Computed values

Calculations on Y5Mg4Al (P4/mmm) with r2SCAN yield a shortest Y–Al bond length of 3.17 Å and a shortest Y–Mg bond length of 3.28 Å.